Calculated properties

CoAgAl2 (Fm-3m) / PBEsol / enthalpy of formation -0.21 eV per atom
scandium copper silicide ScCu2Si2 (I4/mmm, No. 139) / PET-OMAD-S (machine-learned potential) / enthalpy of formation -0.57 eV per atom
PbSnSSe (R3m) / PET-OMAD-S (machine-learned potential) / enthalpy of formation -0.49 eV per atom
geikielite (magnesium titanium trioxide) / PBEsol / enthalpy of formation -3.08 eV per atom; vs observed: formation enthalpy = -1572.8 kJ/mol (geikelite, 298.15 K)
TiWC (P3m1) / PBEsol / enthalpy of formation -0.52 eV per atom
intermetallic LiMgPtSn (F-43m, No. 216) / PET-OMAD-S (machine-learned potential) / enthalpy of formation -0.68 eV per atom
Al3PSb2 (I-4m2, No. 119) / PBE / enthalpy of formation -0.28 eV per atom
tungsten molybdenum carbide WMoC (P3m1, No. 156) / PET-OMat-S (machine-learned potential) / enthalpy of formation -0.07 eV per atom